Q: What does r2SCAN+rVV10 give for a neutral O atom on P's site in clean (110) face of GaP (surface cell area 1.25 nm²)?
A: The avg. O-host bond length (top atomic layer) is 1.98 Å, the average O–host bond length for O in the second atomic layer is 2.13 Å and the average O–host bond length for O in the sixth atomic layer is 2.13 Å.

Q: What does r2SCAN+rVV10 give for a neutral O atom on P's site in H-terminated InP(001)-(2×2) (one H per dimer, 1.39 nm² cell)?
A: The average bond length between O in the third atomic layer and its host neighbors is 2.25 Å, the mean O-host bond length, fifth atomic layer is 2.29 Å, the mean length of the O atom's bonds to the host (in the seventh atomic layer) is 2.28 Å and the ⟨d(O–host)⟩, layer 9 is 2.29 Å.